Calculated properties

At the r²SCAN ΔSCF on r²SCAN+rVV10 geometries level, an O atom (bonded to C, and to Si of the surface) of intact adsorbed acetone on Si-terminated bare CoSi2(111) surface (outermost trilayer Si-Co-Si) (surface coverage 0.91 nm⁻²) (remark: its lab check passed, but had no case like this; a bond of the surface opens) shows a core-level O 1s binding energy (from the Fermi level, calibrated to one measured line) of 530.61 eV.
According to r²SCAN ΔSCF on r²SCAN+rVV10 geometries, a surface O atom (bonded to 3 Ir, and to Zr of the adsorbate; 0.1 Å above the adsorbate-free surface's top heavy atom) beside intact adsorbed ZrCl4 on Ir(111), with a quarter layer of O in fcc hollows (2×2) (coverage 0.98 per nm²) (remark: its lab check passed, but had no case like this) has a core-level O 1s binding energy (from the Fermi level, calibrated to one measured line) of 530.43 eV.
According to r²SCAN ΔSCF on HSE06 geometries, the mean line of the regular O atoms inside the amorphous HfO2 in a stack of La-doped HfO2/SiO2 on Si(001) (remark: one small model of the interface; includes this model's interface dipole) has a core-level O 1s binding energy (from the valence band maximum of Si, calibrated to one measured line) of 530.24 eV.
According to r²SCAN ΔSCF on r²SCAN+rVV10 geometries, an O atom (in a molecule with no bond to the surface; bonded to C and Si; accepting an H bond from O) of intact adsorbed SiMe3(OMe) on am-SiO2 with a surface OH concentration of 4.1 per nm² (surface coverage 0.69 nm⁻²) (remark: its lab check passed, but had no case like this; one small patch, and a learned potential made the glass; the surface is metastable, as it has a lower form) has a core-level O 1s binding energy (from the vacuum level of the adsorbate-free surface, calibrated to one measured line) of 537.70 eV, a core-level O 1s binding-energy shift (relative to the substrate's own line) of -0.51 eV, an initial-state part of the O 1s shift (relative to the substrate's own line) of -0.39 eV and a final-state (screening) part of the O 1s shift (relative to the substrate's own line) of -0.12 eV.
At the r²SCAN ΔSCF on r²SCAN+rVV10 geometries level, a surface O atom (bonded to H and Hf, and to Ga of the adsorbate; donating an H bond to O; 1.3 Å below the adsorbate-free surface's top heavy atom) beside intact adsorbed GaMe3 on am-HfO2 with a surface OH concentration of 6.7 per nm² (surface coverage 0.84 nm⁻²) (remark: its lab check passed, but had no case like this; one small patch, and a learned potential made the glass) shows a core-level O 1s binding energy (from the vacuum level of the adsorbate-free surface, calibrated to one measured line) of 535.57 eV, a core-level O 1s binding-energy shift (relative to the substrate's own line) of 1.22 eV, an initial-state part of the O 1s shift (relative to the substrate's own line) of 0.40 eV and a final-state (screening) part of the O 1s shift (relative to the substrate's own line) of 0.82 eV.
According to PBEsol ΔSCF on r²SCAN+rVV10 geometries, an O atom (bonded to H and C; donating an H bond to O) of intact adsorbed HCOOH on O-covered Mo(110) (0.50 ML, threefold sites, 2×1) (surface coverage 0.89 nm⁻²) (remark: at best metastable, as a reacted form is lower) has a core-level O 1s binding energy (from the Fermi level, calibrated to one measured line) of 533.22 eV.
At the r²SCAN ΔSCF level, an O atom (bonded to 1 Al at 1.87 Å, 2 Hf at 2.08 to 2.56 Å and 1 Ti at 2.08 Å; bonded to the added Al; 2.0 Å into the monoclinic HfO2(010) from the electrode's outer plane) at Al on N's site (2.4 Å into the monoclinic HfO2(010) from the electrode's outer plane) in a stack of monoclinic HfO2(010) between TiN(001) electrodes with 3.7 more O per nm² (remark: atoms' shifts narrowly missed their lab check; one small model of the interface; includes a wider rearrangement of the stack; atoms move off their sites; the oxide's binding energies are probably too high) shows a core-level O 1s binding energy (from the Fermi level, calibrated to one measured line) of 531.17 eV.
At the LAK ΔSCF on r²SCAN geometries level, an O atom (bonded to 2 Hf at 2.00 to 2.06 Å and 1 Pt at 2.07 Å; 2.0 Å into the monoclinic HfO2(010) from the electrode's outer plane) in a stack of monoclinic HfO2(010) between Pt(111) electrodes (remark: atoms' shifts narrowly missed their lab check; one small model of the interface; the oxide's binding energies are probably too high) shows a core-level O 1s binding energy (from the Fermi level, calibrated to one measured line) of 529.73 eV.
At the LAK ΔSCF on r²SCAN geometries level, an O atom (bonded to 3 Ti at 2.05 to 2.36 Å and 1 Hf at 2.08 Å; 2.1 Å from the defect's centre; 1.3 Å outside the electrode's outer plane that the polarization points towards) at interstitial H (2.5 Å into the orthorhombic Hf0.5Zr0.5O2 from the electrode's outer plane that the polarization points towards) in a stack of TiN(111)/orthorhombic Hf0.5Zr0.5O2/TiN(111) stack with 5.6 additional O atoms per nm² (remark: atoms' shifts narrowly missed their lab check; one small model of the interface; the oxide has a head-to-head domain wall; the oxide's binding energies are probably too high) shows a core-level O 1s binding energy (from the Fermi level, calibrated to one measured line) of 531.45 eV.
At the r²SCAN ΔSCF on r²SCAN+rVV10 geometries level, a surface O atom (bonded to 5 Al; 2.2 Å below the adsorbate-free surface's top heavy atom; one of 3 alike) beside intact adsorbed hexafluorobutadiene on Al2O3(0001) (α phase, clean surface) (surface coverage 0.73 nm⁻²) (remark: its lab check passed, but had no case like this) shows a core-level O 1s binding energy (from the vacuum level of the adsorbate-free surface, calibrated to one measured line) of 535.82 eV, a core-level O 1s binding-energy shift (relative to the substrate's own line) of 0.48 eV, an initial-state part of the O 1s shift (relative to the substrate's own line) of 0.53 eV and a final-state (screening) part of the O 1s shift (relative to the substrate's own line) of -0.05 eV.
At the r²SCAN ΔSCF on r²SCAN+rVV10 geometries level, a surface O atom (bonded to H and Zr, and to Cl of the adsorbate; 0.8 Å above the adsorbate-free surface's top heavy atom) beside reacted ClF3 (split into ClF (on O) and 2 × F (on Zr)) on hydroxylated monoclinic ZrO2(-111), with 4.5 bridging OH per nm² (coverage 0.75 per nm²) (remark: its lab check passed, but had no case like this; other products may be lower; less sure, as electrons probably drifted into a level that the hole pulls down) shows a core-level O 1s binding energy (from the vacuum level of the adsorbate-free surface, calibrated to one measured line) of 538.41 eV, a core-level O 1s binding-energy shift (relative to the substrate's own line) of 3.75 eV and a final-state (screening) part of the O 1s shift (relative to the substrate's own line) of 0.59 eV.
According to r²SCAN ΔSCF on r²SCAN+rVV10 geometries, an O atom (bonded to C, and to Si and Ti of the surface) of intact adsorbed HCOOH on pristine C54 TiSi2(001) (surface coverage 0.64 nm⁻²) (remark: its lab check passed, but had no case like this; the thin slab distorts; the surface is metastable, as it has a lower form) has a core-level O 1s binding energy (from the Fermi level, calibrated to one measured line) of 532.15 eV.
According to PBEsol ΔSCF on r²SCAN+rVV10 geometries, an O atom (bonded to N, and to Cu of the surface; one of 2 alike) of intact adsorbed NO2 on bare Cu(111) (coverage 1.14 per nm²) has a core-level O 1s binding energy (from the Fermi level, calibrated to one measured line) of 531.69 eV.
At the PBEsol ΔSCF on r²SCAN+rVV10 geometries level, an O atom (in Cl2HMoO2; bonded to Mo; accepting an H bond from O) of reacted MoO2Cl2 (split into Cl2MoO (on Ge and H) and O (on Ge and Si)) on Si0.5Ge0.5(100) with Si–OH and Ge–H on every dimer, alternating sides along the dimer row (surface coverage 0.82 nm⁻²) (remark: its lab check passed, but had no case like this; one random arrangement of the alloy; other products may be lower; less sure, as electrons probably drifted into a level that the hole pulls down) shows a core-level O 1s binding energy (from the vacuum level of the adsorbate-free surface, calibrated to one measured line) of 535.71 eV.
At the HSE06 ΔSCF on r²SCAN+rVV10 geometries level, an O atom (bonded to 2 H, and to Si of the surface) of intact adsorbed H2O on clean Si(100)-p(2×2) surface with asymmetric dimers (surface coverage 0.85 nm⁻²) shows a core-level O 1s binding energy (from the vacuum level of the adsorbate-free surface, calibrated to one measured line) of 540.00 eV.
According to LAK ΔSCF on r²SCAN geometries, an O atom (bonded to 1 Al at 1.80 Å and 2 W at 2.04 to 2.05 Å; 1.7 Å into the amorphous Al2O3 from the electrode's outer plane) in a stack of amorphous Al2O3 between W(110) electrodes with 6.2 more O per nm² (remark: atoms' shifts narrowly missed their lab check; one small model of the interface; the stack has a lower, rebuilt form; the oxide's binding energies are probably too high) has a core-level O 1s binding energy (from the Fermi level, calibrated to one measured line) of 530.67 eV.
At the HSE06 ΔSCF on r²SCAN+rVV10 geometries level, a surface O atom (bonded to H and Ti, and to Zn of the adsorbate; donating an H bond to O; 0.1 Å below the adsorbate-free surface's top heavy atom) beside the adsorbed product of the step O-H* + ZnEt2 → O-ZnEt* + C2H6 on hydroxyl-covered anatase TiO2(001) with a terminal OH density of 4.7 × 10¹⁴ cm⁻² (surface coverage 0.78 nm⁻²) (remark: its lab check passed, but had no case like this; the real surface's full reconstruction is left out; the product may have lower forms) shows a core-level O 1s binding energy (from the vacuum level of the adsorbate-free surface, calibrated to one measured line) of 536.60 eV and a core-level O 1s binding-energy shift (relative to the substrate's own line) of 0.85 eV.
According to PBEsol ΔSCF on r²SCAN+rVV10 geometries, an O atom (bonded to H and C, and to Ti of the surface; donating an H bond to N) of intact adsorbed iPrOH on bare (100) face of TiN (surface coverage 0.86 nm⁻²) (remark: its lab check passed, but had no case like this; the hole is probably overscreened in this small cell) has a core-level O 1s binding energy (from the Fermi level, calibrated to one measured line) of 534.06 eV.
At the r²SCAN ΔSCF on r²SCAN+rVV10 geometries level, a surface O atom (bonded to C of the adsorbate; 1.9 Å above the adsorbate-free surface's top heavy atom) beside reacted CF (split into CO (with O from the slab, on Ru) and F (on Ru)) on Ru(0001), with a quarter layer of O in hcp hollows (2×2) (coverage 0.99 per nm²) (remark: its lab check passed, but had no case like this; other products may be lower) shows a core-level O 1s binding energy (from the Fermi level, calibrated to one measured line) of 531.78 eV.
According to PBEsol ΔSCF on r²SCAN+rVV10 geometries, an O atom (in ClMoO2; bonded to Mo, and to Rh of the surface; one of 2 alike) of the adsorbed product of the step MoO2Cl2 → MoO2Cl* + Cl* on adsorbate-free Rh (111) facet (surface coverage 1.01 nm⁻²) (remark: its lab check passed, but had no case like this; the product may have lower forms) has a core-level O 1s binding energy (from the Fermi level, calibrated to one measured line) of 530.12 eV.
At the PBEsol ΔSCF on r²SCAN+rVV10 geometries level, a surface O atom (bonded to Ga, and to Si of the adsorbate; accepting 2 H bonds from O; 0.5 Å below the adsorbate-free surface's top heavy atom) beside the adsorbed product of the step O-H* + SiMe3(NMe2) → O-SiMe3* + HNMe2 on hydroxylated β-Ga2O3(010), with 5.8 terminal OH and 5.8 bridging OH per nm² (coverage 0.73 per nm²) (remark: its lab check passed, but had no case like this; the product may have lower forms) shows a core-level O 1s binding energy (from the vacuum level of the adsorbate-free surface, calibrated to one measured line) of 535.77 eV and a core-level O 1s binding-energy shift (relative to the substrate's own line) of 0.00 eV.
According to PBEsol ΔSCF on r²SCAN geometries, an O atom (bonded to 3 Hf at 2.09 to 2.15 Å; 4.3 Å into the amorphous HfO2 from the electrode's outer plane) in a stack of TaN(001)–amorphous HfO2–TaN(001) junction with O added at an areal density of 4.8 nm⁻² (remark: atoms' shifts narrowly missed their lab check; one small model of the interface; the stack has a lower, rebuilt form; the oxide's binding energies are probably too high) has a core-level O 1s binding energy (from the Fermi level, calibrated to one measured line) of 530.86 eV.
According to HSE06 ΔSCF on r²SCAN+rVV10 geometries, a surface O atom (bonded to Ga and In, and to Ga of the adsorbate; 0.1 Å below the adsorbate-free surface's top heavy atom) beside intact adsorbed GaMe3 on clean amorphous InGaZnO4 surface (surface coverage 0.86 nm⁻²) (remark: its lab check passed, but had no case like this; one small patch, and a learned potential made the glass; at best metastable, as a reacted form is lower) has a core-level O 1s binding energy (from the vacuum level of the adsorbate-free surface, calibrated to one measured line) of 536.20 eV and a core-level O 1s binding-energy shift (relative to the substrate's own line) of 0.16 eV.
According to HSE06 ΔSCF on r²SCAN+rVV10 geometries, an O atom (bonded to N) of gaseous tricarbonyl(nitrosyl)cobalt (Co(CO)3(NO)) (free molecule) has a core-level O 1s binding energy (from the vacuum level, calibrated to one measured line) of 539.96 eV and a core-level O 1s binding-energy shift (relative to O bonded to 2 H in gaseous H2O) of 0.06 eV.
According to PBEsol ΔSCF on r²SCAN+rVV10 geometries, an O atom (in C4H10AlO; bonded to C and Al, and to Al of the surface) of reacted AlMe2(OiPr) (split into C4H10AlO (on Al and Ru) and CH3 (on Ru)) on bare (110) face of RuAl (surface coverage 1.00 nm⁻²) (remark: its lab check passed, but had no case like this; other products may be lower) has a core-level O 1s binding energy (from the Fermi level, calibrated to one measured line) of 531.63 eV.
According to PBEsol ΔSCF on r²SCAN geometries, an O atom (bonded to 1 Al at 1.81 Å and 2 Mo at 1.97 to 2.06 Å; 2.5 Å from the defect's centre; 1.3 Å outside the electrode's outer plane) at a Mo vacancy (0.3 Å outside the electrode's outer plane) in a stack of Mo(110)–amorphous Al2O3–Mo(110) junction with O added at an areal density of 6.2 nm⁻² (remark: atoms' shifts narrowly missed their lab check; one small model of the interface; the stack has a lower, rebuilt form; the oxide's binding energies are probably too high) has a core-level O 1s binding energy (from the Fermi level, calibrated to one measured line) of 530.37 eV.
According to HSE06 ΔSCF on r²SCAN+rVV10 geometries, an O atom (in ClMoO2; bonded to Mo, and to Ga of the surface) of the adsorbed product of the step MoO2Cl2 → MoO2Cl* + Cl* on bare (10-10) face of GaN (surface coverage 1.01 nm⁻²) (remark: its lab check passed, but had no case like this; the product may have lower forms; less sure, as electrons probably drifted into a level that the hole pulls down) has a core-level O 1s binding energy (from the vacuum level of the adsorbate-free surface, calibrated to one measured line) of 535.67 eV.
According to PBEsol ΔSCF on HSE06 geometries, the mean line of the regular O atoms inside the amorphous HfO2 in a stack of amorphous HfO2 on amorphous Al2O3 (remark: one small model of the interface) has a core-level O 1s binding energy (from the valence band maximum of amorphous HfO2, calibrated to one measured line) of 528.61 eV.
According to r²SCAN ΔSCF on r²SCAN+rVV10 geometries, an O atom (bonded to C; one of 4 alike) of gaseous tetrakis(isocyanato)silane (Si(NCO)4) (free molecule) has a core-level O 1s binding energy (from the vacuum level, calibrated to one measured line) of 540.17 eV, a core-level O 1s binding-energy shift (relative to O bonded to 2 H in gaseous H2O) of 0.27 eV, an initial-state part of the O 1s shift (relative to O bonded to 2 H in gaseous H2O) of 1.91 eV and a final-state (screening) part of the O 1s shift (relative to O bonded to 2 H in gaseous H2O) of -1.64 eV.
At the PBEsol ΔSCF on r²SCAN+rVV10 geometries level, an O atom (in C2H3O2; bonded to C, and to Y of the surface) of reacted acetic acid (split into C2H3O2 (on Y) and H (on O)) on bare bixbyite Y2O3(111) (coverage 0.52 per nm²) (remark: its lab check passed, but had no case like this; other products may be lower) shows a core-level O 1s binding energy (from the vacuum level of the adsorbate-free surface, calibrated to one measured line) of 536.88 eV and a core-level O 1s binding-energy shift (relative to the substrate's own line) of 2.83 eV.
According to PBEsol ΔSCF on r²SCAN+rVV10 geometries, an O atom (bonded to C, and to Mg of the surface; accepting an H bond from O) of intact adsorbed acetylacetone (enol) on bare (100) face of MgO (surface coverage 0.71 nm⁻²) (remark: at best metastable, as a reacted form is lower; less sure, as electrons probably drifted into a level that the hole pulls down) has a core-level O 1s binding energy (from the vacuum level of the adsorbate-free surface, calibrated to one measured line) of 537.12 eV and a core-level O 1s binding-energy shift (relative to the substrate's own line) of 3.08 eV.
At the HSE06 ΔSCF on r²SCAN+rVV10 geometries level, an O atom (bonded to S; one of 2 alike) of gaseous sulfuryl chloride (SO2Cl2) (free molecule) shows a core-level O 1s binding energy (from the vacuum level, calibrated to one measured line) of 539.49 eV and a core-level O 1s binding-energy shift (relative to O bonded to 2 H in gaseous H2O) of -0.41 eV.